DFT results

formula  case  theory  remark  result
amorphous SiO2 with 4.1 OH per nm²  reaction O-H* + Hf(NMe2)4 → O-Hf(NMe2)3* + HNMe2 (Hf(NMe2)4 = tetrakis(dimethylamido)hafnium) at a full inhibitor layer of (3-aminopropyl)triethoxysilane (bound by APTES + H* → SiC7H18NO2* + C2H6O; 1.4 per nm²), 1.45 nm² cell, gas at 10 Pa  transition-state theory on rev-vdW-DF2//r2SCAN+rVV10  not checked against measurements; from a constrained structure, not a true saddle; one patch of a glass that a learned potential made; the slab has a lower form; with estimated vibrations  log10(r_net / s⁻¹) per site at 150 °C, competing reactions neglected -3.0; log10(r_net / s⁻¹) per site at 250 °C, competing reactions neglected -2.9; log10(r_net / s⁻¹) per site at 350 °C, competing reactions neglected -2.8
amorphous Si3N4 with 4.3 NH2 and 4.3 NH per nm², carrying the product of N-H* + Ru(EtCp)(dmpd) → N-Ru(EtCp)* + Hdmpd  reaction Ru(EtCp)* + H2 → RuH(EtCp)* + H* (with that H on an atom that held the fragment), lateral cell area 1.16 nm², under 10 Pa of gas  transition-state theory on rev-vdW-DF2//r2SCAN+rVV10  not checked against measurements; a higher saddle may lie on the way; an unconfirmed saddle; from a constrained structure, not a true saddle; includes a rearrangement of the surface; its edge-sharing tetrahedra may be unusually reactive; one patch of a glass that a learned potential made; the precursor's own reaction is doubtful; the product can fall back, so it assumes a further step that takes 1 s; the reference surface relaxed to a lower form; the slab has a lower form  log10(r_net / s⁻¹) per site at 150 °C, competing reactions neglected -10.3; log10(r_net / s⁻¹) per site at 250 °C, competing reactions neglected -10.4; log10(r_net / s⁻¹) per site at 350 °C, competing reactions neglected -10.5; log10(r_net / s⁻¹) per site at 450 °C, competing reactions neglected -10.6